Calculated properties

HSE predicts that Y at the Al position in α-AlF₃ [R-3c, no. 167] has a shortest Y–F separation, defect charge +1 of 2.07 Å, an Y off-site displacement, q = +1 of 0.07 Å, a shortest Y–F separation, defect charge 0 of 2.09 Å and an Y off-site displacement, q = 0 of 0.00 Å.